Calculated properties

With DD-r2SCAN, we obtain for the Zn-vacancy pair (ZnAl–VN) in aluminium nitride (AlN) (spin magnetic moments of 0 and 1 μB in charge states 0 and -1, respectively) a mass-weighted displacement ΔQ between the charge states (0/-1) of 1.89 amu^½ Å and a largest displacement of an atom between the charge states (0/-1) of 0.15 Å.
Calculations on AbbA/CaaC/AccA/CbbC-stacked 4-layer GaSe (stacking listed bottom to top, anions in uppercase) with optB86b-vdW (remark: not checked against measurements; sensitive to the choice of valence shells) yield a spacing between the facing atomic planes of layers 1 and 2 (from the bottom) of 3.208 Å, a spacing between the facing atomic planes of layers 2 and 3 (from the bottom) of 3.243 Å and a spacing between the facing atomic planes of layers 3 and 4 (from the bottom) of 3.208 Å.
With TASK on r2SCAN+rVV10 geometries, we obtain for tetragonal (P4mm) PbTiO3(001) sandwiched between short-circuited Pt(001) electrodes (17 cation planes thick, ending in TiO2, fcc Pt strained to fit the film, abrupt single-domain model, with Al in place of all the outermost cations at its top interface, polarized toward the top interface, reached by spontaneous reversal from the opposite polarity) (remark: not checked against measurements; carriers spilled into the film in r2SCAN+rVV10, so barriers and fields reflect a pinned band edge, not the interface) a shift of the top interface's electron barrier from the stoichiometric interface's (with the stoichiometric capacitor polarized the opposite way) of -1.08 eV.
Calculations on AlI3 adsorbed on Al-terminated θ-CuAl2(001) precovered with 2.2 Me-amd per nm² (1.83 nm² cell, Me-amd: N,N'-dimethylacetamidinate) with rev-vdW-DF2 (remark: the layer rearranges into a higher form than its reference, and a lower one may exist; the layer has a lower arrangement that the search missed) yield a shortest bond from adsorbate Al to surface Al of 2.59 Å, a shortest bond from adsorbate I to surface Al of 3.09 Å and a longest Al-I bond length within the adsorbate of 2.76 Å.
With DFT-HSE06, we obtain for the Ti-vacancy pair (TiHf–VO) in hafnium(IV) silicate (HfSiO4) in I41/amd (charge +1, spin 1/2, about Cs symmetry, nucleus: Hf with 8 O at 2.11 to 2.27 Å, 3.62 Å from the atom with the most spin) (remark: hardly checked against measurements for such a metal; the isotropic part lacks core polarization) an isotropic ¹⁷⁷Hf hyperfine coupling a of 8.40 MHz and an axial ¹⁷⁷Hf hyperfine coupling b (A∥ = a + 2b) of 0.42 MHz.
With PBEsol ΔSCF on r2SCAN+rVV10 geometries, we obtain for a C atom (in C5H7O2, which has no bond to the surface; bonded to O and 2 C; one of 2 alike) of reacted acetylacetone (enol) (split into C5H7O2 (with no bond to the surface) and H (on O)) on hydroxylated MgO(111), with 13.1 bridging OH per nm² (coverage 1.09 per nm²) (remark: not checked against measurements; other products may be lower; less sure, as electrons probably drifted into a level that the hole pulls down) a core-level C 1s binding-energy shift (relative to C bonded to O and 2 C in gaseous Hacac, C-O 1.25 Å, C-C 1.43 to 1.50 Å) of -2.69 eV.
Calculations on a Ni atom occupying a B lattice site (NiB) in Al7BN8 in Cm (ordered compound, μi set to the pure elements) with DFT-HSE06 (remark: a hybrid suits this metal reservoir poorly; not checked against measurements) yield a formation energy with Fermi level in mid gap of 0.82 eV, a most stable charge with Fermi level in mid gap of -1 e, a formation energy with Fermi level at valence band top (charge 0) of 1.74 eV, a formation energy with Fermi level at valence band top (charge -1) of 3.34 eV and a formation energy with Fermi level at valence band top (charge -2) of 7.51 eV.
Calculations on a Zn atom (with a share of the trapped electrons; neighbours O at 1.94, 1.98 and 2.09 Å; nearest metal In at 2.59 Å; 1.91 Å from the defect) at an O vacancy (charge 0; the missing O was bonded to 2 In, 1 Ga and 1 Zn; nearest metals In at 1.8 Å, Zn at 1.9 Å, In at 2.3 Å, Zn at 3.2 Å and Ga at 3.2 Å) in amorphous In-Ga-Zn oxide (In:Ga:Zn = 1:3:2) with DFT-r2SCAN (remark: a learned potential made the glass; includes a lasting rearrangement of the glass) yield a gain of s electrons in the atom's sphere (relative to the same atom without the defect) of 0.09.
Calculations on the band of the bend of OH bonded to Si (mixed with the Si-O stretch of OH bonded to Si; the higher in wavenumber of 2 such; one mode per cell) at the reacting site before the step O-SiH2I* + H2O → O-SiH2(OH)* + HI (earlier: SiH2I2 binds at O-H and loses I as HI) on α-cristobalite SiO2(101) with 4.9 single silanols per nm² (1.6 nm² cell) with rev-vdW-DF2 (remark: such values missed their lab check in r2SCAN+rVV10) yield a harmonic wavenumber of 884 cm-1.
With rev-vdW-DF2, we obtain for the reaction Ir(Cp)* → Ir(cyclo[CCHCHCHCH])* + H* on Ir(100) (remark: this method missed its lab check) an activation barrier from the adsorbed reactant of 1.31 eV.
Calculations on the protolytic cleavage of a ligand from RhCl3 by (CH3)3CNH2 yielding Rh((CH3)3CNH)Cl2 and HCl in the gas phase with ωB97X-D3(BJ) (remark: a ground state's spin is unsure) yield a Rh-N distance (new bond in the first product) of 1.85 Å, a Rh-N Mayer bond order (new bond in the first product) of 1.14 and a Hirshfeld charge on the Rh in the first product of 0.43 e.
Calculations on a (111) superlattice of perovskite CaTiO3 and CaHfO3 (1 and 1 cation planes in turn, stress-free, space group P21/c, pseudocubic axes a ≤ b ≤ c) with PBEsol on r2SCAN+rVV10 geometries (remark: not checked against measurements) yield a mean Born effective charge of Ca along a of 2.39 e, a mean Born effective charge of Ca along b of 2.45 e, a mean Born effective charge of Ca along c of 2.45 e, a mean Born effective charge of Hf along a of 6.15 e, a mean Born effective charge of Hf along b of 6.17 e and a mean Born effective charge of Hf along c of 6.17 e.
With DFT-HSE06, we obtain for a N interstitial (N_{i}) in ordered AlSb0.75As0.25 in P-43m (chemically ordered alloy) (remark: a lower state may be missing; this method missed its lab check) a highest stable charge of 1 e and a lowest stable charge of -3 e.
Calculations on the N-Cu pair (N_{O}–Cu_{i}) in corundum (aluminum(III) oxide) (charge +2, spin 1, about C1 symmetry, nucleus: O with 4 Al at 1.90 to 2.09 Å and 1 Cu at 1.94 Å, 1.94 Å from the atom with the most spin, mean of 2 alike) with PBEsol on HSE06 geometries (remark: the sign means little, as η is near 1) yield a quadrupole coupling eQVzz/h of ¹⁷O of 2.75 MHz.
Calculations on the elementary step *Si3H8 → *SiH3SiHSiH3 + *H on the Ni/Si-terminated (010) facet of NiSi in the cell setting with b < a < c with harmonic transition-state theory on r2SCAN+rVV10//rev-vdW-DF2 (remark: the same calculation in rev-vdW-DF2 missed its lab check on barriers; the surface itself rearranges; an adsorbate has partly split; further bonds break past the saddle) yield a log10 of the backward rate constant in s⁻¹ (300 °C, per site at unit coverages) of 0.6.
Calculations on Ta in place of one Mo atom 2.5 Å below the Mo(111) surface with rev-vdW-DF2 (remark: this method missed its lab check on pure metals) yield a substitution energy (Ta taken from solid Ta, Mo returned to solid Mo) of -0.31 eV and a segregation energy (from the like site 5.2 Å deep, negative if this site is favored) of 0.05 eV.
Calculations on an O atom (bonded to 1 In and 3 Zn; 3.76 Å from the defect) at an O vacancy holding one H (charge +1; as H on metal; the missing O was bonded to 3 In and 1 Zn; nearest metals In at 2.0 Å, Zn at 2.2 Å, In at 2.2 Å, In at 2.7 Å and Zn at 3.3 Å) in non-crystalline In-Zn oxide of metal composition In:Zn = 2:1 with HSE06 on r2SCAN geometries (remark: such values missed their lab check; a learned potential made the glass; the sign means little, as η is near 1) yield a quadrupole coupling C_Q of ¹⁷O of -0.96 MHz.
Calculations on a polar Pca2_1 Hf0.5Zr0.5O2(111) slab between the (0001) faces of two ruthenium electrodes shorted together (6 cation planes thick, ordered alloy, hcp Ru strained to fit the film, abrupt single-domain model, polarization relative to cubic fluorite, Nb replacing the metal in the top electrode's first plane, P pointing away from the top interface) with LDA on r2SCAN+rVV10 geometries (remark: the same calculation in HSE06 missed its lab check) yield an electron barrier (interface that the polarization points away from) of 0.74 eV, an electron barrier (interface that the polarization points toward) of 1.67 eV, a hole barrier (interface that the polarization points away from) of 3.24 eV and a hole barrier (interface that the polarization points toward) of 2.31 eV.
Calculations on the band of the rock of SH2 bonded to Zn (mixed with the wag of SH2 bonded to Zn; the lower in wavenumber of 2 such; one mode per cell) at the reacting site after the step S-H* + HfCl4 → S-HfCl3* + HCl on zincblende ZnS(110) surface with one H2S adsorbed per surface Zn atom and 1/3 of the molecules dissociated to SH + H (computational cell 1.2 nm² in area) with rev-vdW-DF2 (remark: the product may have lower forms) yield a harmonic wavenumber of 582 cm-1.
With DFT-r2SCAN, we obtain for AlN (space group P6_3mc) doped with 6.7×10²⁰ cm⁻³ of Te replacing 1.39% of the N atoms (periodic charge-neutral dopants, lattice of the undoped crystal from r2SCAN, site point group m, no spin-orbit coupling) (remark: not checked against measurements) a shift on doping of the lowest level into which the conduction band edge splits (majority spin) of -1.158 eV, a spectral weight of the lowest level into which the conduction band edge splits (majority spin) of 12 %, a shift on doping of the second-lowest level into which the conduction band edge splits (majority spin) of 0.089 eV and a spectral weight of the second-lowest level into which the conduction band edge splits (majority spin) of 79 %.
Calculations on the S-Sn pair (SO–SnHf) in m-hafnium(IV) oxide (charge -2, on the O site with 3 Hf at 2.04 to 2.14 Å, atom: Sn with 6 O at 2.15 to 2.69 Å and 1 S at 2.65 Å, part of the defect) with HSE06 ΔSCF on r2SCAN geometries (remark: such values missed their lab check, which had only other elements) yield a core-level Sn 3d binding-energy shift (relative to Sn on Hf's site at charge 0) of -2.35 eV.
Calculations on an adlayer of cod on Al/Cu-terminated η2-CuAl(001) (axes b < c < a) (1.48 nm² cell, cod: 1,5-cyclooctadiene) with optB88-vdW//rev-vdW-DF2 (remark: not checked against measurements; at best metastable in rev-vdW-DF2; a forced packing, past saturation) yield a mean adsorption energy per adsorbate (negative if bound) (4.7 per nm²) of 0.98 eV.
Calculations on an O atom (bonded to 3 In and 1 Ga at 1.89 to 2.28 Å) in non-crystalline In-Ga oxide of metal composition In:Ga = 3:1 (no defects, quench #6) with r2SCAN with semicore states (remark: such values missed their lab check; a learned potential made the glass) yield a quadrupole coupling C_Q of ¹⁷O of 1.60 MHz.
Calculations on rock-salt MgO with 1 Al for Mg and 1 N for O in 16 formula units (lowest arrangement found, stress-free, space group I4mm, pseudocubic axes a ≤ b ≤ c) with PBEsol on r2SCAN+rVV10 geometries (remark: this method missed its lab check) yield an optical permittivity along a of 3.30, an optical permittivity along b of 3.28 and an optical permittivity along c of 3.28.
Calculations on Ta on Hf's site next to interstitial H in HfZrO4 in Pc (polar orthorhombic phase, Hf and Zr in alternate (001) planes, charge -1, C1 symmetry, local vibrational mode: the highest of 3, mainly a stretch of Ta-H) with RPBE at r2SCAN's lattice yield a harmonic wavenumber of 1620 cm-1.
Calculations on the F-P pair (FC–PC) in 4H-carborundum in P63mc (4H polytype, charge +1, spin 1/2, on the quasi-cubic site of C and the quasi-cubic site of C, about C1 symmetry, nucleus: F with 1 Si at 1.63 Å, part of the defect, 2.23 Å from the atom with the most spin) with DFT-HSE06 yield a net spin on the atom (in its Voronoi cell) of 0.063 electrons, a net s spin on the atom (in its PAW sphere) of 0.005 electrons and a net p spin on the atom (in its PAW sphere) of 0.019 electrons.
With DFT-r2SCAN, we obtain for an O atom (bonded to 3 In and 1 Zn; 3.95 Å from the defect) at interstitial H (charge +1; as a hydroxyl; nearest metals Zn at 2.4 Å, Zn at 2.5 Å, Zn at 2.7 Å, Zn at 2.8 Å and Ga at 3.1 Å) in amorphous multicomponent oxide with In, Ga and Zn cations in a mole ratio of 3:1:2 (remark: such values missed their lab check; a learned potential made the glass) a quadrupole coupling C_Q of ¹⁷O of -1.85 MHz and a field-gradient asymmetry η of 0.28.
Calculations on a Rh atom occupying an In lattice site (RhIn) in bixbyite diindium trioxide (charge +2, spin 1, on the In site with 6 O at a mean 2.18 Å, about Ci symmetry, nucleus: O with 1 Rh at 2.02 Å and 3 In at 2.22 to 2.28 Å, 2.02 Å from the atom with the most spin, mean of 2 alike) with DFT-HSE06 yield a principal ¹⁷O hyperfine value (smallest in size) of 0.88 MHz, a principal ¹⁷O hyperfine value (middle in size) of 3.25 MHz, a principal ¹⁷O hyperfine value (largest in size) of -4.81 MHz and a core-polarization part of the isotropic ¹⁷O hyperfine coupling of 0.08 MHz.
With optB88-vdW//rev-vdW-DF2, we obtain for the reaction Ti(CH3)Cl3* → Ti(CH2)Cl3* + H* on Al-terminated γ-TiAl(110) precovered with 8.8 CH3 per nm² (1.37 nm² cell) (remark: the same calculation in rev-vdW-DF2 missed its lab check on clean surfaces' barriers; the layer has a lower arrangement that the search missed; the surface itself rearranges; the search may have missed a lower arrangement of the layer; may include a further rebuilding of the surface; the layer is metastable; any barrier to entering the layer is left out; only an estimate, as no saddle converged) an energy of the transition state relative to the gas-phase reactant of 0.31 eV.
Calculations on interstitial H in non-crystalline In-Ga oxide of metal ratio In:Ga = 2:1 (electron chemical potential at the CBM, ½H2 as the reservoir) with DFT-HSE06 (remark: a learned potential made the glass; the activation energy is too high, to judge by measurements) yield a standard deviation over samples of the lowest formation energy plus long-range migration barrier (charge +1) of 0.10 eV.
Calculations on the 14 Ga atoms in amorphous multicomponent oxide with In, Ga and Zn cations in a mole ratio of 3:1:1 (no defects, quench #6) with r2SCAN with semicore states (remark: such values missed their lab check; a learned potential made the glass) yield a mean size of the quadrupole coupling C_Q of ⁷¹Ga (over all) of 17.2 MHz, a mean size of the quadrupole coupling C_Q of ⁷¹Ga (over the 10 bonded to 4 O) of 17.5 MHz and a mean size of the quadrupole coupling C_Q of ⁷¹Ga (over the 4 bonded to 5 O) of 16.5 MHz.
With DFT (LDA), we obtain for non-polar orthorhombic (Pbcn) HfO2 with S on 6.25% of the anion sites (Hf32O60S4 cell at its equilibrium lattice parameters) (remark: not checked against measurements) an energy relative to the polar Pca21 phase of 65.6 meV per formula unit.